{"formula": "Cs4TlCe3Se8", "sg": "R-3m", "xc": "r2SCAN+rVV10", "ΔEf [eV per atom]": -1.69}
{"formula": "AcAlI", "sg": "P-3m1", "xc": "r2SCAN+rVV10", "ΔEf [eV per atom]": -1.11}
{"formula": "Ca5Sb2", "sg": "C2/c", "xc": "r2SCAN+rVV10", "ΔEf [eV per atom]": -0.83}
{"formula": "Cu2F6Ga", "sg": "Pnnm", "xc": "DFT-r2SCAN", "ΔEf [eV per atom]": -2.13}
{"formula": "As2GeSe3Y6", "sg": "C2/m", "xc": "DFT-r2SCAN", "ΔEf [eV per atom]": -1.88}
{"formula": "Ba3Bi2PuO9", "sg": "P-3m1", "xc": "DFT-r2SCAN", "ΔEf [eV per atom]": -2.42}
{"formula": "C36H28CuN2O2", "sg": "P-1", "xc": "r2SCAN+rVV10", "ΔEf [eV per atom]": -0.04}
{"formula": "AuCuInMg", "sg": "F-43m", "xc": "DFT-r2SCAN", "ΔEf [eV per atom]": -0.24}
{"formula": "Ca2LaNbO6", "sg": "Pc", "xc": "DFT-r2SCAN", "ΔEf [eV per atom]": -3.37}
{"formula": "Li2PmSe4Sm", "sg": "P2/m", "xc": "DFT-r2SCAN", "ΔEf [eV per atom]": -1.94}
{"formula": "C14H13N5O5", "sg": "P-1", "xc": "r2SCAN+rVV10", "ΔEf [eV per atom]": -0.17}
{"formula": "F6KRhTl", "sg": "P312", "xc": "DFT-r2SCAN", "ΔEf [eV per atom]": -2.13}
{"formula": "FO17Pr5Se3Si2", "sg": "P-1", "xc": "DFT-r2SCAN", "ΔEf [eV per atom]": -2.80}
{"formula": "BiCe2S6Tl3", "sg": "C2/m", "xc": "r2SCAN+rVV10", "ΔEf [eV per atom]": -1.29}
{"formula": "NiSc2Sn2", "sg": "C2/m", "xc": "DFT-r2SCAN", "ΔEf [eV per atom]": -0.62}
{"formula": "Br8KLiNp2", "sg": "P-1", "xc": "r2SCAN+rVV10", "ΔEf [eV per atom]": -1.84}
{"formula": "Ir2TiZr", "sg": "Cmcm", "xc": "DFT-r2SCAN", "ΔEf [eV per atom]": -1.00}
{"formula": "Co2MnS4", "sg": "Imma", "xc": "DFT-r2SCAN", "ΔEf [eV per atom]": -0.65}
{"formula": "Ba4As2Se", "sg": "Fd-3m", "xc": "r2SCAN+rVV10", "ΔEf [eV per atom]": -1.52}
{"formula": "Cu3Ge4PtSr2", "sg": "P-4m2", "xc": "DFT-r2SCAN", "ΔEf [eV per atom]": -0.47}
{"formula": "In3MgPd2", "sg": "Cmcm", "xc": "DFT-r2SCAN", "ΔEf [eV per atom]": -0.51}
{"formula": "LuNiGe3", "sg": "Cmmm", "xc": "DFT-r2SCAN", "ΔEf [eV per atom]": -0.52}
{"formula": "Fe3ZnN", "sg": "R-3m", "xc": "DFT-r2SCAN", "ΔEf [eV per atom]": -0.06}
{"formula": "AgCu4Ti", "sg": "F-43m", "xc": "DFT-r2SCAN", "ΔEf [eV per atom]": -0.03}
{"formula": "CuSn", "sg": "Pnma", "xc": "DFT-r2SCAN", "ΔEf [eV per atom]": 0.11}
{"formula": "Sr2Mg3Pd4", "sg": "Cmce", "xc": "DFT-r2SCAN", "ΔEf [eV per atom]": -0.57}
{"formula": "Ce2Cl6Li", "sg": "P2_1/c", "xc": "r2SCAN+U", "ΔEf [eV per atom]": -2.50}
{"formula": "CaFe2Ga3", "sg": "Cmcm", "xc": "DFT-r2SCAN", "ΔEf [eV per atom]": -0.27}
{"formula": "C7H6Cl2N2S", "sg": "P-1", "xc": "r2SCAN+rVV10", "ΔEf [eV per atom]": -0.10}
{"formula": "Ga2InY2", "sg": "P4/mbm", "xc": "DFT-r2SCAN", "ΔEf [eV per atom]": -0.75}
{"formula": "Zr2Ti4Co3C3", "sg": "C2/c", "xc": "DFT-r2SCAN", "ΔEf [eV per atom]": -0.59}
{"formula": "RaCl2·H2O", "sg": "Pnma", "xc": "DFT-r2SCAN", "ΔEf [eV per atom]": -1.97}